First-principles data

When K(NH3)2S in C2/c is calculated with r2SCAN+rVV10, the daylight through a 10 nm film is 99 %, the width of hyperbolic range is 1.95 eV and the mean interband ε2 from 800 to 2500 nm is 0.00.